{"formula": "tetragonal CrPt₄Ni₃", "sg": "I4/mmm", "xc": "DFT (LDA)", "remark": "without LO-TO splitting", "highest-frequency Γ mode without LO–TO splitting [1/cm]": 282}
{"formula": "rhombohedral CuAg₂PCl₆", "sg": "R3", "xc": "SevenNet-0+D3(BJ) (machine-learned potential)", "remark": "without LO-TO splitting", "highest-frequency Γ mode without LO–TO splitting [1/cm]": 479}
{"formula": "tetragonal Nb₂MnCu₉", "sg": "P4/mmm", "xc": "DFT-PBEsol", "remark": "not the ground state; without LO-TO splitting", "highest-frequency Γ mode without LO–TO splitting [1/cm]": 232}
{"formula": "Hf2VWC4", "sg": "C2/m", "xc": "SevenNet-0 (machine-learned potential)", "remark": "without LO-TO splitting", "highest-frequency Γ mode without LO–TO splitting [1/cm]": 675}
{"formula": "tetragonal Ru₂CuNiAl₄", "sg": "P4mm", "xc": "MACE-MPA-0 (machine-learned potential)", "remark": "without LO-TO splitting", "highest-frequency Γ mode without LO–TO splitting [1/cm]": 344}
{"formula": "orthorhombic AgCu₃Al₈", "sg": "C222", "xc": "MACE-MPA-0 (machine-learned potential)", "remark": "without LO-TO splitting", "highest-frequency Γ mode without LO–TO splitting [1/cm]": 310}
{"formula": "orthorhombic Co₅Pt₆", "sg": "Immm", "xc": "PET-OMat-S (machine-learned potential)", "remark": "without LO-TO splitting", "highest-frequency Γ mode without LO–TO splitting [1/cm]": 255}
{"formula": "monoclinic Pt₃Cu₇", "sg": "Cm", "xc": "EAM (force field)", "remark": "without LO-TO splitting", "highest-frequency Γ mode without LO–TO splitting [1/cm]": 272}
{"formula": "monoclinic Ga₂Si₂S₅O", "sg": "Cm", "xc": "SevenNet-l3i5 (machine-learned potential)", "remark": "without LO-TO splitting", "highest-frequency Γ mode without LO–TO splitting [1/cm]": 675}
{"formula": "In2GaPAs2", "sg": "Imm2", "xc": "DFT-PBEsol", "remark": "without LO-TO splitting", "highest-frequency Γ mode without LO–TO splitting [1/cm]": 319}
{"formula": "rhombohedral PtNi₂Pb₄", "sg": "R3̄m", "xc": "SevenNet-l3i5 (machine-learned potential)", "remark": "without LO-TO splitting", "highest-frequency Γ mode without LO–TO splitting [1/cm]": 163}
{"formula": "AlB2-type USi₂", "case": "under biaxial strain of +2% in the (101̄0) plane", "xc": "DFT-PBEsol", "remark": "without LO-TO splitting", "highest-frequency Γ mode without LO–TO splitting [1/cm]": 479}
{"formula": "rhombohedral HgSc₄As₄Se", "sg": "R3m", "xc": "PET-OMAD-S+D3(BJ) (machine-learned potential)", "remark": "without LO-TO splitting", "highest-frequency Γ mode without LO–TO splitting [1/cm]": 297}
{"formula": "tetragonal Ba₂Cu₄Sn₃Bi", "sg": "P4̄m2", "xc": "PET-OMat-S (machine-learned potential)", "remark": "without LO-TO splitting", "highest-frequency Γ mode without LO–TO splitting [1/cm]": 154}
{"formula": "orthorhombic Hg₈SeTe₇", "sg": "Pmm2", "xc": "DFT-PBEsol", "remark": "without LO-TO splitting", "highest-frequency Γ mode without LO–TO splitting [1/cm]": 154}
{"formula": "tetragonal YAg₅Al₂", "sg": "I4/mmm", "xc": "PET-OMat-S (machine-learned potential)", "remark": "without LO-TO splitting", "highest-frequency Γ mode without LO–TO splitting [1/cm]": 204}
{"formula": "Rb2LiScH6", "sg": "Fm-3m", "xc": "DFT-r2SCAN", "remark": "without LO-TO splitting", "highest-frequency Γ mode without LO–TO splitting [1/cm]": 1345}
{"formula": "tetragonal BaPd₂Si₂", "sg": "P4/nmm", "xc": "DFT-r2SCAN", "remark": "without LO-TO splitting", "highest-frequency Γ mode without LO–TO splitting [1/cm]": 292}
{"formula": "orthorhombic SrAu₂Ga₂", "sg": "Fddd", "xc": "PET-OMat-S (machine-learned potential)", "remark": "without LO-TO splitting", "highest-frequency Γ mode without LO–TO splitting [1/cm]": 206}
{"formula": "In2Al3AsBi4", "sg": "R3m", "xc": "DFT-PBEsol", "remark": "without LO-TO splitting", "highest-frequency Γ mode without LO–TO splitting [1/cm]": 334}
{"formula": "orthorhombic CoIrPt₄", "sg": "Cmmm", "xc": "MACE-MPA-0 (machine-learned potential)", "remark": "without LO-TO splitting", "highest-frequency Γ mode without LO–TO splitting [1/cm]": 185}
{"formula": "tetragonal CsLi₂Br₃", "sg": "P4̄m2", "xc": "SevenNet-0 (machine-learned potential)", "remark": "without LO-TO splitting", "highest-frequency Γ mode without LO–TO splitting [1/cm]": 316}
{"formula": "orthorhombic Fe₅CoNi₆", "sg": "Cmmm", "xc": "PET-OMat-S (machine-learned potential)", "remark": "without LO-TO splitting", "highest-frequency Γ mode without LO–TO splitting [1/cm]": 281}
{"formula": "monoclinic C₂H₆N₄Se₂", "sg": "P2₁/c", "xc": "HSE06+D3", "remark": "without LO-TO splitting", "highest-frequency Γ mode without LO–TO splitting [1/cm]": 3453}